Calculated properties

[PBEsol on HSE06 geometries] wurtzite gallium nitride, Au_Ga, charge state 0, S = 1, approximately Cs symmetry (remark: the ground state is unsure): net spin on all the Au atoms = 0.59 electrons, net spin on all the Ga atoms = 0.07 electrons, net spin on all the N atoms = 1.34 electrons